DFT results

α-cristobalite SiO2(101) with a single-silanol density of 4.9 nm⁻², band of the Al-O stretch of OH bonded to Al and Hf (mixed with the Hf-O stretch of OH bonded to Al and Hf; Hf-O stretch of OH bonded to Hf and Si; one mode per cell) at the reacting site after the step Hf-O-H* + AlMe3 → Hf-O-AlMe2* + CH4 (earlier: HfCl4 binds at O-H and loses Cl as HCl, then H2O replaces the grafted group's Cl with OH, releasing HCl (three times)), in-plane cell area of 1.6 nm² | PBEsol (remark: not checked against measurements; the product may have lower forms; less sure, as it couples to atoms that were held; rough, from few k-points) | in-plane IR intensity per cell (x + y) 20 km/mol
(110)-oriented silicon with hydrogen surface termination outside the reaction site, band of the Si-H stretch of SiH bonded to three Si (2 modes per cell) beside the reacting site before the step Ga(CH3)3(g) → Ga(CH3)2* + CH3* (at two bonded surface atoms (bare Si and bare Si)), in-plane cell area of 1.3 nm² | r2SCAN+rVV10 (remark: not checked against measurements) | infrared band strength per cell for out-of-plane polarisation 16 km/mol